{"compound": "RaSnO3", "space_group": "R-3m", "method": "r²SCAN", "energy of formation [eV/atom]": -2.31}
{"compound": "Sc3Hf2Sb3", "space_group": "P63/mcm", "method": "r2SCAN+rVV10", "energy of formation [eV/atom]": -0.84}